According to r2SCAN+U, monoclinic PtFeCa2O6 (P21/c, No. 14) has a states at the Fermi level per eV per atom of its element (Ca 3d) of 0.055, a states at the Fermi level per eV per atom of its element (Fe 3d) of 0.13, a states at the Fermi level per eV per atom of its element (Pt 5d) of 1.55 and a states at the Fermi level per eV per atom of its element (O 2p) of 0.51.
According to DFT (r2SCAN), orthorhombic Pt2YSi (Pnma, No. 62) has a mean Bader basin volume (Y) of 13.9 Å³, a mean Bader basin volume (Pt) of 22.0 Å³ and a mean Bader basin volume (Si) of 11.9 Å³.